Calculations on Cd3Ga2Pt3 in Pmm2, no. 25 with r²SCAN yield a DOS within ~0.2 eV of E_F of 0.314 states/eV per atom.
Calculations on elemental bismuth in P6_3/mmc, no. 194 with PBE yield a DOS within ~0.2 eV of E_F of 0.604 states/eV per atom and an average band velocity magnitude at E_F of 12.43 10⁵ m/s.
Calculations on SbAlP2 in P-4m2 with PBEsol yield a DOS within ~0.2 eV of E_F of 0.375 states/eV per atom and an average band velocity magnitude at E_F of 5.163 10⁵ m/s.
With PBE, we obtain for HfLu in P-6m2, no. 187 (on the lattice of HfZr) a DOS within ~0.2 eV of E_F of 1.227 states/eV per atom and an average band velocity magnitude at E_F of 2.905 10⁵ m/s.
With PBEsol, we obtain for LaZn in Pm-3m a DOS within ~0.2 eV of E_F of 1.006 states/eV per atom and an average band velocity magnitude at E_F of 4.287 10⁵ m/s.
With RPBE, we obtain for MoRe in P3m1, no. 156 (at 16 GPa) a DOS within ~0.2 eV of E_F of 1.087 states/eV per atom and an average band velocity magnitude at E_F of 3.869 10⁵ m/s.
With LDA, we obtain for InLi2Rh in F-43m, no. 216 (on the lattice of Li2AgIn) a DOS within ~0.2 eV of E_F of 0.399 states/eV per atom and an average band velocity magnitude at E_F of 6.851 10⁵ m/s.
With PBEsol, we obtain for zirconium(III) nitride in F-43m, no. 216 a DOS within ~0.2 eV of E_F of 0.354 states/eV per atom and an average band velocity magnitude at E_F of 6.608 10⁵ m/s.